First-principles data

1. wurtzite GaN (P63mc), interstitial B, charge +3: HSE06 (remark: from a small supercell, whose images affect the defect strongly) B self-force constant along the softest principal axis 16.9 eV/Å², on-site IFC of B (intermediate axis) 34.3 eV/Å², on-site spring constant k_max of boron in the direction of greatest stiffness 34.3 eV/Å²